W replacing Zn near the interface of an amorphous Al₂O₃ layer on amorphous InGaZn₄O₇, a-Al₂O₃ side of interface 1, d = 0.0 Å by HISS (remark: one site in one model; shallow levels aren't counted) => preferred charge state for a Fermi level at the valence band top of amorphous InGaZn₄O₇ 4 e, q at EF = E_CBM of amorphous InGaZn₄O₇ 2 e
O vacancy with added S near the amorphous HfO₂/amorphous InGaZn₄O₇ interface, a-HfO₂ side of interface 1, d = 0.2 Å by TASK (remark: one site in one model; shallow levels aren't counted; the passivant doesn't stay bonded at the defect; includes a wider rearrangement of the stack; a more oxidized form may be more stable; its depth differs with its charge) => preferred charge state for a Fermi level at the valence band top of amorphous InGaZn₄O₇ 6 e